Computed values

r2SCAN+rVV10 run on Si32P4O74 supercell representing PSG with Si/P = 8, one Kr atom, at one cell's bottleneck, in a ring of 7 Si, 2 P and 9 O atoms, centred 1.93 Å from the nearest atom of the undisturbed glass, closest contact Kr to O 2.66 Å, at the transition state (remark: the glass is a bond-switching model) finished: krypton partial charge from Bader analysis = 0.02 e, largest single-atom displacement of the glass network = 0.87 Å, glass strain energy = 0.99 eV